Formula, Space group, System, measured, Functional, Remark, Result
PdNiGe2, Pmn21, -1% uniaxial strain along [001], -, DFT (LDA), -, density of states N(E) averaged over approximately EF ± 0.2 eV 0.322 states/eV per atom
TlGeI3, "R3m, No. 160", -0.8% uniaxial strain along [0001], -, DFT-r2SCAN, -, conduction-band effective mass 0.32 m₀
copper, -, -, bulk modulus 137.8 GPa, PBE+rVV10L, -, compression modulus 146 GPa
Mn2CoNi, "Pmmm, No. 47", -, -, DFT-PBE, -, a 2.512 Å; lattice parameter b 3.549 Å; unit cell dimension c 5.029 Å; mass per unit volume 8.427 g/cm³; mean distance to the closest neighbouring atom 2.492 Å; shortest Co nearest-neighbour distance 2.502 Å
GaAl2Sb3, "Cm, No. 8", Imm2 order, -, DFT-PBE, -, a 7.624 Å; lattice parameter b 13.21 Å; unit cell dimension c 4.404 Å; mass per unit volume 4.486 g/cm³; mean distance to the closest neighbouring atom 2.694 Å
mercury(I) iodide, "Fm-3m, No. 225", -, -, DFT (LDA), doubtful: it includes the strain energy of another functional's geometry, energy difference ΔE with respect to the I4/mmm phase 140.9 meV atom⁻¹
In6N5P, Cm, -, -, GFN1-xTB (tight binding), -, average volume per atom 18.9 A^3/atom
Fe4As, "Pm-3m, No. 221", -, -, DFT (LDA), -, mass per unit volume 6.641 g/cm³; mean distance to the closest neighbouring atom 2.279 Å; a 4.209 Å; average As-site bond length (6 nearest neighbors) 2.105 Å
In2AlGaAs3Sb, "Amm2, No. 38", Amm2 order with 50% unlike pairs, -, AM05, doubtful: it includes the strain energy of another functional's geometry, ΔHf -0.21 eV per atom
MoTiSe4, P-6m2, -, -, DFT (LDA), -, density of states N(E) averaged over approximately EF ± 0.2 eV 0.241 states/eV per atom
SiSn, Pm, -, -, DFT-PBEsol, -, ΔHf 0.15 eV per atom
MoZrS4, "Cmmm, No. 65", -, -, DFT (LDA), -, calculated bandgap energy 0.00 eV
cubic LaFeO3, Pm-3m, at 2 GPa, "LaFeO3 (orthorhombic perovskite, Pnma) at ambient pressure: saturation moment per atom 0.0088 μB (single crystal, in a saturating field, weak ferromagnetic moment of canted antiferromagnet, bulk)", DFT-PBE, -, magnetization M 0.64 μB per atom
rock-salt CdTe, Fm-3m, -, "CdTe (zincblende, F-43m): formation enthalpy -22.1 kcal/mol", MS2, doubtful: it includes the strain energy of another functional's geometry, ΔHf -0.26 eV per atom
HfGe2SiO8, "Pm, No. 6", on the lattice of HfSn2SiO8, -, DFT-PBEsol, -, calculated minimum vertical band gap 0.707 eV
NaPt3Al, "P6/mmm, No. 191", -2% uniaxial strain along [0001], -, DFT-PBE, -, average volume per atom 17.4 A^3/atom